Simulation summary

Compound, Space group, Case, Theory, Calculated direct band gap [eV]
CdSnSi2O6, C2/c, ε_biax = +2.4% in the (001) plane, HSE06@PBE, 3.966